First-principles data

With LAK on r2SCAN geometries, we obtain for an In atom (bonded to 5 O at 2.05 to 2.39 Å) in low-density amorphous InGaZnO₄ (5.53 g/cm³) (quenched structure 4, no defects) (remark: such values missed their lab check, which had only other elements; a learned potential made the glass) a ¹¹⁵In quadrupolar coupling constant C_Q of 222 MHz.